Calculated properties

formula & space group & measured & method & remark & result \\
\hline
rubidium copper trichloride (RbCuCl$_{3}$) & Pbcn, no. 60 & - & HSE06 & - & calculated smallest direct gap 2.76 eV \\
K$_{2}$NaBiCl$_{6}$ & P2$_{1}$/c, no. 14 & - & r²SCAN+rVV10 & - & calculated smallest direct gap 4.50 eV; calculated E$_{gap}$ with SO coupling 3.39 eV \\
galena (lead monosulfide) & - & smallest direct gap 0.41 eV (rocksalt, 300 K, direct), band gap 0.41 eV (bulk) & GW (G0W0@r²SCAN) & - & calculated smallest direct gap 0.92 eV; Z$_{VBM}$ 0.77; quasiparticle weight at the conduction band minimum 0.79; calculated E$_{gap}$ with SO coupling 0.42 eV; calculated direct band gap with SOC 0.42 eV \\
Y2ScCrS6 & P21/c & - & HSE06 & - & calculated smallest direct gap 2.13 eV \\
Cs2In2(Te4O10)(TeO3)2 & P-1 & - & HSE06 & - & calculated smallest direct gap 4.42 eV; calculated E$_{gap}$ with SO coupling 4.34 eV; calculated direct band gap with SOC 4.39 eV \\
Tl3Mn2Br2Cl5 & I4/mmm & - & HSE06 & - & calculated smallest direct gap 4.54 eV; calculated E$_{gap}$ with SO coupling 4.22 eV \\
LiCrF$_{4}$ & I4$_{1}$md, no. 109 & - & HSE06 & - & calculated smallest direct gap 5.29 eV \\
La$_{2}$CuPtO$_{6}$ & P2$_{1}$/c, no. 14 & - & r²SCAN+U & - & calculated smallest direct gap 0.83 eV; calculated E$_{gap}$ with SO coupling 0.74 eV \\
Li2Cu2TeO6 & C2/m & - & HSE06 & - & calculated smallest direct gap 3.97 eV; calculated E$_{gap}$ with SO coupling 3.91 eV \\
monoclinic Y$_{2}$MoO$_{6}$ & - & - & GW (G0W0@r²SCAN) & - & calculated smallest direct gap 4.19 eV; Z$_{VBM}$ 0.77; quasiparticle weight at the conduction band minimum 0.78; calculated E$_{gap}$ with SO coupling 4.17 eV; calculated direct band gap with SOC 4.18 eV \\
LiRa$_{2}$IO$_{6}$ & Fm$\bar{3}$m, no. 225 & - & r2SCAN & - & calculated smallest direct gap 2.88 eV; calculated E$_{gap}$ with SO coupling 2.89 eV \\
TaRuOsAl & F-43m & - & HSE06 & - & calculated smallest direct gap 1.05 eV; calculated E$_{gap}$ with SO coupling 0.35 eV; calculated direct band gap with SOC 1.00 eV \\
H$_5$K$_2$RbZn & I4/mcm, #140 & - & r2SCAN & - & calculated smallest direct gap 3.93 eV \\
Cs$_{3}$Pr$_{2}$PmS$_{6}$ & C2/m, no. 12 & - & HSE06 & 4f levels left out & calculated smallest direct gap 3.25 eV \\
EuMnFeCmO$_{6}$ & F$\bar{4}$3m, no. 216 & - & HSE06 & - & calculated smallest direct gap 0.19 eV \\
Rb$_{3}$Ce$_{3}$ZrSe$_{8}$ & R$\bar{3}$m, no. 166 & - & HSE06 & - & calculated smallest direct gap 2.45 eV \\